HISS predicts that O on As's site near the interface of Al2O3 on As-terminated In0.5Ga0.5As(001) (4.4 Å into the In0.5Ga0.5As from interface 1, the upper As-terminated (001) face of In0.5Ga0.5As against Al2O3, at a site bonded to 2 Ga + 2 In) (remark: one site in one model; includes a wider rearrangement of the stack; the same calculation in HSE06 missed its lab check) has a +1/-1 CTL relative to the In₀.₅Ga₀.₅As VBM of 0.60 eV.